{"compound": "SnPbZr2O6", "space_group": "No. 123", "method": "DFT-PBE", "calculated band gap E_g [eV]": 2.06}
{"compound": "BAs", "space_group": "P-6m2", "measured": "BAs (zincblende, F-43m): band gap 1.82 eV", "method": "rev-vdW-DF2", "calculated band gap E_g [eV]": 0.53}